DFT results

silicon (100) surface, 2×1 dimer reconstruction, with one hydrogen atom on each dimer atom, reaction BCl3 → BCl2* + Cl* (opening one of the surface's Si-Si bonds), 1.18 nm² surface unit cell; r²SCAN+rVV10 (remark: this method missed its lab check on barriers); barrier height measured from the adsorbed state: 1.90 eV; TS energy relative to separated reactants: 1.64 eV
hydroxylated (101) surface of α-cristobalite SiO2, 4.9 OH nm⁻², all single silanols, reaction O-Sn(NMe2)3* + OH → O-Sn(NMe2)2(OH)* + NMe2 (ligand's substitution by a radical; following O-H* + Sn(NMe2)4 → O-Sn(NMe2)3* + HNMe2; the grafted Sn is bonded to one O of the surface), surface cell area 1.63 nm²; RPBE//r²SCAN+rVV10 (remark: not checked against measurements; an electron probably moves on adsorption; the saddle may be that of another motion; the surface has already gained unpaired spins); ΔE‡ (from the adsorbed state): 0.12 eV; overall activation energy, largest rise from any state to a later one, with desorption included: 0.12 eV
otherwise H-covered Si(001)-2×1, with its top three layers of Ge, reaction Cl* + H* → HCl(g) (recombinative desorption) with one atom from each of two neighbouring top atoms that aren't dimerised (GeH-Cl and GeH-H), surface cell area 2.36 nm²; rev-vdW-DF2//r²SCAN+rVV10 (remark: r2SCAN+rVV10 missed its lab check on barriers; a lower path may exist); activation energy: 1.67 eV; ΔE‡_rev (adsorbed products): 1.37 eV
amorphous Al2O3 with 7.2 OH per 100 Å² of surface, reaction HfCp2Cl2 → Hf(C5H5)2Cl* + Cl* (HfCp2Cl2 = dichlorobis(cyclopentadienyl)hafnium), 1.11 nm² surface unit cell; rev-vdW-DF2//r²SCAN+rVV10 (remark: r2SCAN+rVV10 missed its lab check on barriers; one patch of a glass that a learned potential made; the slab has a lower form); barrier height measured from the adsorbed state: 0.17 eV; TS energy relative to separated reactants: -1.03 eV
TiN(111), with a full layer of NH in the places of the next N, reaction N-H* + MoO2Cl2 → N-MoO2Cl* + HCl (first ligand exchange), surface cell area 0.93 nm²; RPBE//r²SCAN+rVV10 (remark: r2SCAN+rVV10 missed its lab check on barriers; a lower path may exist; other bonds change too; the path was followed in a higher electronic state); ΔE‡ (from the adsorbed state): 1.51 eV; transition state energy with respect to the isolated reactants: 1.26 eV; ΔE‡_rev (adsorbed products): 1.12 eV; overall activation energy, largest rise from any state to a later one, with desorption included: 1.56 eV
amorphous Si3N4 with 4.3 × 10¹⁴ F/cm² and 4.3 × 10¹⁴ NH/cm², reaction N-H* + SiMe3(NMe2) → N-SiMe3* + HNMe2 (SiMe3(NMe2) = (dimethylamino)trimethylsilane), 1.16 nm² surface unit cell; rev-vdW-DF2//r²SCAN+rVV10 (remark: r2SCAN+rVV10 missed its lab check on barriers; its edge-sharing tetrahedra may be unusually reactive; one patch of a glass that a learned potential made; the slab has a lower form); barrier height measured from the adsorbed state: 1.09 eV; TS energy relative to separated reactants: 0.39 eV
amorphous WO3, OH coverage 4.1 nm⁻² (native WOx model), reaction O-[C5H13O2Si]* + Hf(NMe2)4 → O-Hf(NMe2)3* + [C5H13O2Si]NMe2 (Hf(NMe2)4 = tetrakis(dimethylamido)hafnium) at a full inhibitor layer of trimethoxy(propyl)silane (bound by Si(nPr)(OMe)3 + H* → SiC5H13O2* + CH4O; 2.0 per nm²), 1.46 nm² surface unit cell; rev-vdW-DF2//r²SCAN+rVV10 (remark: not checked against measurements; from a constrained structure, not a true saddle; its electronic state is in doubt; one patch of a glass that a learned potential made); barrier height measured from the adsorbed state: 2.25 eV